First-principles data

LiH3O2 (space group C2/m), neutral H vacancy (site 1 of 2), 48-atom cell; HSE06+D3; calculated widest band gap in the vicinity of the Fermi level: 3.703 eV; calculated HOMO-LUMO energy gap ΔE_HL: 3.162 eV; net μ_spin per cell: 1 Bohr magnetons
SrAu3Ag2 (space group P6/mmm), Cu substituting for Au, 1 in 18; BEEF-vdW; DOS within ~0.4 eV of E_F: 0.385 states/eV per atom
Al1 In4 P4 Sb1 (space group I-4m2, tetragonal), (100)-oriented surface, 6.3 Å film; r2SCAN (remark: doubtful: it includes the strain energy of another functional's geometry); surface energy: 0.72 J/m^2
Al2 B6 Mg1, (10-10)-oriented film, about 14 Å thick ({11-20} on the underlying hexagonal axes), with In for the outermost Al; SG4; workfunction: 4.02 eV
Sc1 Se1 (space group P6_3/mmc, hexagonal); vdW-DF-cx; DOS within ~0.4 eV of E_F: 0.695 states/eV per atom
Se3 Sn2 (space group P-3m1, trigonal); rVV10; C33: 57.30 GPa; C44: 8.91 GPa; ν_VRH: 0.351
U2Co2Al (space group P4/mbm), (100) surface, 7.0 Å film; GAM (remark: doubtful: it includes the strain energy of another functional's geometry); surface energy: 1.93 J/m^2
ZrSi2O6 (space group C2/c), (001) surface, 10.2 Å film; PBEsol; surface energy: 1.46 J/m^2
Au1 Ti1, (100)-oriented film, about 14 Å thick; HSE06; DOS within ~0.2 eV of E_F: 0.442 states/eV per atom; spin polarization ratio near the Fermi energy: 6.97 %; maximum spin magnetic moment on a single atom: 1.227 Bohr magnetons
RbCdIrCl6 (space group P312), (11-20) surface, 13.0 Å film; r2SCAN; E_vac − E_VBM: 6.48 eV
Ba1 Bi2 Zn2 (space group I4/mmm, tetragonal), V(Ba)^{0}, 25-atom cell; r²SCAN+SOC; DOS within ~0.4 eV of E_F: 0.292 states/eV per atom
Rb2TeSe2 (space group Cmc21), (110) surface, 6.3 Å film; LDA (remark: doubtful: it includes the strain energy of another functional's geometry); surface energy: 0.32 J/m^2
SrNiGe3 (space group I4mm), Fe substituting for Ni, 1 in 5; HSE06; DOS within ~0.4 eV of E_F: 0.279 states/eV per atom
PuTe (space group Fm-3m), (110) surface, 8.7 Å film; LDA; workfunction: 3.46 eV
As3 Ga3 In1 N1 (space group Pm, monoclinic), V(In)^{0}, 32-atom cell; HSE06; DOS within ~0.4 eV of E_F: 0.207 states/eV per atom
Nb3 Pt2 V3 (space group R32, rhombohedral), (10-10)-oriented surface, 6.1 Å film; PBEsol; surface energy: 2.83 J/m^2
TaV2 Laves phase (space group Fd-3m, cubic); r2SCAN; lattice parameter along the a axis: 7.102 Å [experiment: a = 7.16 Å (MgCu2 type, neutron diffraction)]
Au2 Ni1 Sb6 (space group P-31m, trigonal), (11-20)-oriented surface, 13.6 Å film; PBEsol; surface energy: 0.66 J/m^2
Nb4 Ta5 Zr1 (space group P4/mmm, tetragonal), (101)-oriented surface, 9.7 Å film; r²SCAN+SOC; workfunction: 3.69 eV
Ag1 Cu2 P1 Se4 (space group I-42m, tetragonal), Mn(Cu), 1 in 8; r2SCAN; net μ_spin per cell: 4.077 Bohr magnetons; maximum spin magnetic moment on a single atom: 4.139 Bohr magnetons
Pb2 Se1 Sr1 Te2 (space group C2, monoclinic); GLLB-SC; harmonic mean of the directional hole effective masses: 0.286 m_0
TiMn2S6 (space group C2/m), sheet, 1 layer; r²SCAN+rVV10; cleavage energy: 0.30 J/m^2
Al4 Ba1 O7 (space group C2/c, monoclinic), V(O)^{0} (site 3 of 4), 48-atom cell; r2SCAN; calculated widest band gap in the vicinity of the Fermi level: 3.653 eV; calculated HOMO-LUMO energy gap ΔE_HL: 3.653 eV
Nb1 S8 Sn3 (space group P2/m, monoclinic), free-standing 2D crystal, 2 layers; LDA; workfunction: 5.96 eV